- CsAuTe (cesium gold telluride) (Pmma): HSE06+D3 formation energy from the elements -0.71 eV per atom
- Ni₂N (dinickel nitride) (P4/mmm): DFT-r2SCAN incompressibility 248 GPa
- C15 LaRu₂ (Fd3̄m): DFT-PBEsol formation energy from the elements -0.06 eV per atom
- Nb5N6 (P63/mcm), (11-20) surface: DFT-r2SCAN E_vac − E_F 3.68 eV
- BaMgF₄ (barium magnesium fluoride) (Cmcm): r2SCAN+rVV10 net spin moment 0.00 μB per atom
- intermetallic Ti₃Mn₂In (P3m1): DFT-r2SCAN theoretical density 6.12 g/cc, energy relative to competing phases 77 meV per atom, E_coh per atom 3.96 eV per atom, DOS at the Fermi level 0.63 per eV per atom
- Y(OH)2Cl (P21/m): r2SCAN+rVV10 shear modulus 29 GPa, E-modulus 75 GPa
- perovskite sodium antimonate: DFT-r2SCAN incompressibility 150 GPa